1. Al(CH3)3* → Al(CH3)2* + CH3* on Rh(100): rev-vdW-DF2 (remark: it probably has a faster way to split) Al-C distance in the transition state (breaking bond) 2.79 Å, magnitude of the transition state's imaginary frequency (rigid slab) 53 cm-1, net Bader charge on the adsorbate in the transition state 0.77 e
2. Al3GaP4 (#215), Er_Ga center, ordered alloy, at the chemical-potential limit that minimizes the defect formation energy, μ_Er = -2.61 eV and μ_Ga = 0 eV referenced to the elements: r2SCAN with HSE06 band edges (remark: the defect may not keep this charge in a larger cell; the guest's 4f shell is frozen; not checked against measurements) formation energy with Fermi level at valence band top (charge +1) 2.55 eV, formation energy with Fermi level at valence band top (charge -1) 4.89 eV
3. monoclinic hafnium(IV) oxide, N_O–S_O complex, charge 0, spin 1/2, on the O site with 4 Hf at a mean 2.20 Å and the O site with 3 Hf at a mean 2.08 Å, about C1 symmetry, nucleus: O with 3 Hf at 2.02 to 2.23 Å, 4.86 Å from the atom with the most spin: r2SCAN on HSE06 geometries (remark: this charge is never the stable one) quadrupole coupling eQVzz/h of ¹⁷O 0.77 MHz, net spin on the atom (in its Voronoi cell) 0.030 electrons
4. Rh(Me-amd)(CO)2(g) + CH3(g) → Rh(CH3NC(CH3)NCH2)(CO)2(g) + CH4(g), Me-amd: N,N'-dimethylacetamidinate: PBE0-D3(BJ)//ωB97X-D3(BJ) (remark: the same calculation in ωB97M-V missed its lab check on activation energies) activation enthalpy at 298 K (from separated reactants, doublet path) 13.9 kJ/mol
5. α-cristobalite SiO2(101) surface with 4.9 single silanol groups per nm², C atom (in C7H10HfN; bonded to H, 2 C and Hf; one of 5 alike) of the adsorbed product of the step O-Hf(C5H5)(NMe2)2* → O-Hf(C5H5)(NMeCH2)* + HNMe2 (earlier: HfCp(NMe2)3 binds at O-H and loses NMe2 as HNMe2), coverage 0.61 × 10¹⁴ cm⁻²: PBEsol ΔSCF on r2SCAN+rVV10 geometries (remark: not checked against measurements; the product may have lower forms) core-level C 1s binding-energy shift (relative to C bonded to H, 2 C and Hf in gaseous HfCp(NMe2)3) -0.07 eV
6. TiF4 on γ-TiAl(110), Al-terminated, precovered with H (8.8 nm⁻²), lateral cell area: 1.37 nm²: rev-vdW-DF2 net Bader charge on the adsorbate -2.06 e, work function change on adsorption 0.78 eV, highest harmonic wavenumber of the adsorbate 485 cm-1
7. indium zinc oxide (amorphous, 1 In per 2 Zn), O atom (bonded to 1 In and 3 Zn at 1.94 to 2.16 Å), defect-free, melt-quenched sample 3: LAK on r2SCAN geometries (remark: such values missed their lab check; a learned potential made the glass) quadrupole coupling C_Q of ¹⁷O -1.08 MHz
8. m-zirconium(IV) oxide, La_Zr–Va_O complex, charge 0, spin 1/2, on the O site with 3 Zr at a mean 2.09 Å, about C1 symmetry, nucleus: O with 3 Zr at 2.09 to 2.16 Å and 1 La at 3.13 Å, 4.63 Å from the atom with the most spin: HSE06 net p spin on the atom (in its PAW sphere) 0.008 electrons
9. vanadium(IV) carbide (#225), B_i center, most favorable B site, 4 C + 4 V coordination, μ_B = μ(α-rhombohedral B): r2SCAN+rVV10 on rescaled r2SCAN geometries (remark: not checked against measurements; run without spin, though r2SCAN would give the crystal moments) solution energy (without zero-point energy) 1.80 eV
10. amorphous In-Zn oxide (In:Zn = 5:1), O atom (neighbours Zn at 1.95 Å (which has 5 O), Zn at 2.04 Å (5 O), In at 2.18 Å (5 O), In at 2.24 Å (6 O)), defect-free, quenched sample 5, rearranged to a lower form, 1 eV broadening, energy scale calibrated to ZnO's measured peak: r2SCAN with a full core hole (remark: such values missed their lab check; a learned potential made the glass) onset of the O K-edge absorption (where the cross-section reaches 0.25 Mb) 532.08 eV, centroid of the O K-edge absorption (over 528 to 548 eV) 538.23 eV, peak energy of the O K-edge absorption (1st of 3 peaks) 534.8 eV, peak energy of the O K-edge absorption (2nd of 3 peaks) 537.2 eV, peak energy of the O K-edge absorption (3rd of 3 peaks) 546.2 eV
11. TiSi2(s) formation via TiCl4(g) + 4 Si2H6(g) → TiSi2(s) + 2 SiCl2(g) + 4 H2(g) + 4 SiH4(g): ωB97M-V with measured sublimation enthalpies and rev-vdW-DF2's formation energy of the solid (remark: this method missed its lab check) reaction enthalpy at 298 K 0.62 eV
12. amorphous In-Ga-Zn oxide (In:Ga:Zn = 2:3:1), O atom (bonded to 3 Ga; 3.24 Å from the defect) at an O vacancy (charge +2; the missing O was bonded to 2 In, 1 Ga and 1 Zn; nearest metals In at 2.0 Å, Zn at 2.0 Å, In at 2.4 Å, Ga at 2.6 Å and Ga at 3.6 Å): HSE06 on r2SCAN geometries (remark: such values missed their lab check; a learned potential made the glass) quadrupole coupling C_Q of ¹⁷O 5.74 MHz